Computed values

| crystal | space group | system | method | remark | result |
|---|---|---|---|---|---|
| HF-modified H-Si(111) (originally one H on each top Si, 2.6 HF/nm² added) | - | recoil ejection of H from the surface, kick along the outward normal to the H atom, which has 1 H-Si bond to the surface and lies 1.44 Å below the highest atom, 1.15 nm² cell at 0 K, one trajectory after a recoil of 3.88 eV | r²SCAN molecular dynamics | - | ΔE$_{pot}$(t = 2.07 fs) 1.06 eV; ΔE$_{pot}$(t = 4.73 fs) 2.46 eV; ΔE$_{pot}$(t = 8.63 fs) 3.18 eV; ΔE$_{pot}$(t = 14.07 fs) 3.47 eV |
| a-InGaZnO$_4$ (cooling rate 3 K/ps) | - | O atom (bonded to 3 In and 1 Zn; 3.13 Å from the defect) at an O vacancy (charge +2; the missing O was bonded to 1 In, 1 Ga and 2 Zn; nearest metals Ga at 1.9 Å, In at 2.1 Å, Zn at 2.5 Å, Zn at 2.5 Å and In at 3.7 Å) | r2SCAN | not checked against measurements; a learned potential made the glass; without the cell's charged background, about 0.2 eV higher per unit of positive charge; with the core hole its sign may differ | initial-state oxygen 1s core-electron binding energy minus its mean value in the film without defects 0.22 eV; initial-state contribution to the O 1s binding energy shift, referenced to the same atom with no defect present -0.06 eV |
| hydroxylated (0001) surface of wurtzite ZnO with 5.6 bridging OH groups per nm² | - | C atom (in C2H5Zn; bonded to 3 H and C) of the adsorbed product of the step O-H* + ZnEt2 → O-ZnEt* + C2H6, coverage 0.92 per nm² | PBEsol ΔSCF on r²SCAN+rVV10 geometries | its lab check passed, but had no case like this; the slab has an unscreened polarization field; the slab's own field lowers the top's lines by roughly 0.2 eV against the substrate's; the product may have lower forms | C 1s binding energy (referenced to the vacuum level of the adsorbate-free surface, calibrated to one measured line) 288.18 eV |
| gas-phase reaction Li(NEtMe) → LiH + MeN=CHMe | - | - | transition-state theory on CCSD(T)//PBE0-D3(BJ) | not checked against measurements; the saddle lies below the separated products | log10 of the HPL rate constant k∞ in s⁻¹ at 200 °C 2.4; log10 of the HPL rate constant k∞ in s⁻¹ at 300 °C 5.0; log10 of the HPL rate constant k∞ in s⁻¹ at 400 °C 6.8 |
| HfSiO4 | I41/amd | vacancy of Si, charge -2, spin 1, about C2 symmetry, nucleus: Hf with 8 O at 1.98 to 2.42 Å, 2.13 Å from the atom with the most spin, mean of 2 alike | PBEsol on HSE06 geometries | this charge is never the stable one | Voronoi spin population of the atom -0.006 electrons |
| gas-phase reaction Ti(OMe)3(OSiMe3) → Ti(OMe)3 + OSiMe3 | - | - | PBE0-D3(BJ) | not checked against measurements | bond strength as the dissociation enthalpy at T = 298 K 453.0 kJ/mol; entropy change of the reaction at 298 K and 1 bar 211 J/(mol K) |
| zinc-blende SiC | - | La atom occupying a Si lattice site, neutral, 1 unpaired electron, 1e20 defects/cm³ | HSE06 (partly with r²SCAN force constants) + T-matrix and Boltzmann transport | the same calculation in r2SCAN missed its lab check; leaves out scattering by the defect's spin or reorientation; may not be converged in the phonon mesh; from a small supercell, whose images affect the defect strongly | lattice thermal conductivity at 300 K with defect scattering from the mass difference only 201 W/m·K; lattice thermal conductivity κ$_L$ at 300 K including only the force-constant perturbation of the defect 201 W/m·K |
| amorphous In-Zn mixed oxide with a molar In-to-Zn ratio of 1:1 | - | O atom (bonded to 2 In and 2 Zn at 1.94 to 2.25 Å), defect-free, quenched sample 2 | r2SCAN | such values missed their lab check; a learned potential made the glass | electric quadrupole coupling constant C_Q of the O-17 nucleus 1.21 MHz; η (EFG) 0.83 |